rhombohedral Y<sub>4</sub>Ni<sub>3</sub>ZrO<sub>14</sub> (R-3m) | r2SCAN+U | B<sub>0</sub>: 201 GPa
MgCoMnF6 (P42nm) | r2SCAN+U | B<sub>0</sub>: 105 GPa
rhombohedral Mg<sub>2</sub>Pt<sub>3</sub>O<sub>8</sub> (R-3m) | r²SCAN | B<sub>0</sub>: 133 GPa
monoclinic Ra<sub>2</sub>U<sub>3</sub>O<sub>11</sub> (Cm) | r2SCAN+U | B<sub>0</sub>: 71 GPa
hexagonal BaPdO<sub>3</sub> (P6<sub>3</sub>/mmc) | r2SCAN+rVV10 | B<sub>0</sub>: 122 GPa
tetragonal Ba<sub>2</sub>SnSbO<sub>6</sub> (I4/mmm) | r2SCAN+rVV10 | B<sub>0</sub>: 151 GPa
tetragonal TiPt<sub>5</sub>Cd<sub>2</sub> (P4/mmm) | r²SCAN | B<sub>0</sub>: 196 GPa
tetragonal W<sub>4</sub>Cu<sub>2</sub>Ga<sub>7</sub>Al<sub>2</sub>Ge (P-42m) | r²SCAN | B<sub>0</sub>: 173 GPa
trigonal InSiS<sub>3</sub> (P-31m) | r2SCAN+rVV10 | B<sub>0</sub>: 36 GPa
rhombohedral Sr<sub>2</sub>Pr<sub>2</sub>As<sub>3</sub>Br (R-3m) | r2SCAN+rVV10 | B<sub>0</sub>: 49 GPa
rhombohedral Li<sub>6</sub>Ca<sub>2</sub>SnS<sub>6</sub> (R-3) | r²SCAN | B<sub>0</sub>: 50 GPa
Ti2SeS3 (P-3m1) | r²SCAN | B<sub>0</sub>: 29 GPa
2H-CuScO2 (P63/mmc) | r2SCAN+U | B<sub>0</sub>: 148 GPa
tetragonal Li<sub>2</sub>ZnTiO<sub>4</sub> (I-42m) | r2SCAN+U | B<sub>0</sub>: 93 GPa
monoclinic Ni<sub>3</sub>PdSi<sub>4</sub> (P2<sub>1</sub>/m) | r²SCAN | B<sub>0</sub>: 176 GPa
monoclinic Sn<sub>5</sub>SiO<sub>3</sub> (P2<sub>1</sub>) | GGA-PBEsol | B<sub>0</sub>: 32 GPa
rhombohedral Na<sub>2</sub>YScS<sub>4</sub> (R-3m) | r²SCAN | B<sub>0</sub>: 53 GPa
orthorhombic La<sub>3</sub>GaN<sub>4</sub> (Pmc2<sub>1</sub>) | r²SCAN | B<sub>0</sub>: 88 GPa
cubic AlSb (F-43m) | r²SCAN | B<sub>0</sub>: 56 GPa [experiment: bulk modulus = 58.17 GPa]
VReN4H4 (Pmma) | r2SCAN+rVV10 | B<sub>0</sub>: 87 GPa
GeAs2Te4 (R-3m) | r2SCAN+rVV10 | B<sub>0</sub>: 40 GPa
Rb2NaSbSeS3 (Cm) | r2SCAN+rVV10 | B<sub>0</sub>: 20 GPa
Co3Be4B2 (P-62m) | r²SCAN | B<sub>0</sub>: 214 GPa
monoclinic SrV<sub>2</sub>O<sub>4</sub> (P2<sub>1</sub>/c) | r2SCAN+U | B<sub>0</sub>: 174 GPa